Computed values

monoclinic Ge5 S1 Te4 (010) surface [Cm], t<sub>film</sub> = 6.1 Å by DFT-PBE (remark: doubtful) -> calculated minimum vertical band gap 0.449 eV
tetragonal Al1 N2 Sc1 [P4/mmm], neutral Sc vacancy defect, 32 atoms per supercell, pure elements as reference by DFT-PBEsol -> E<sub>form</sub> 9.26 eV
rhombohedral N2 Ti1 Zr1 [R-3m], neutral Ti vacancy defect, supercell size: 32 atoms by DFT (LDA) -> mean radial displacement of the defect's first coordination shell (positive outward) 0.091 angstrom, largest displacement of a host atom 0.104 angstrom
tetragonal Co1 Ni1 Pt1 [I4mm] by DFT-PBE -> density of states within about 0.2 eV of the Fermi energy 1.081 states/eV per atom, average Fermi velocity 3.285 10⁵ m/s, spin polarization ratio near the Fermi energy -65.50 %, largest on-site spin moment 1.847 Bohr magnetons
hexagonal N2 Nb1 Ta1 [P-6] by DFT-PBEsol -> density of states within about 0.4 eV of the Fermi energy 0.118 states/eV per atom
orthorhombic Cd1 Mg1 O4 Zn2 (010) surface [Amm2], t<sub>film</sub> = 11.8 Å by WC (remark: doubtful: it includes the strain energy of another functional's geometry) -> surface energy 2.57 J/m2
orthorhombic MnCoSi by DFT-PBEsol -> density of states within about 0.4 eV of the Fermi energy 0.736 states/eV per atom, spin polarization ratio near the Fermi energy -17.90 %, largest on-site spin moment 2.651 Bohr magnetons [lab value: ordered moment 2.6 μB (TiNiSi type, for Mn)]
2H-lead diiodide, 2D slab, 1 ML by r2SCAN+rVV10 -> E<sub>vac</sub> − E<sub>VBM</sub> 6.62 eV
Sc3In2AlN6 [P2/m] by DFT (LDA) (remark: doubtful: it includes the strain energy of another functional's geometry) -> enthalpy of mixing ΔH<sub>mix</sub> from the P2/m end members Sc<sub>5</sub>AlN<sub>6</sub> and In<sub>5</sub>AlN<sub>6</sub> 39.52 meV per atom
rock salt carborundum, B-for-C substitution, 1 out of 27 by GFN1-xTB (tight binding) -> density of states within about 0.4 eV of the Fermi energy 0.094 states/eV per atom
wurtzite SiGe [P63mc] by DFT-PBEsol (remark: doubtful: it includes the strain energy of another functional's geometry) -> formation energy 0.04 eV per atom
M-carbon (C) [C2/m] by HSE06@PBE -> calculated electronic band gap 4.67 eV [lab value: C (phase not stated): band gap 5.5 eV (293 K, insulating carbon)]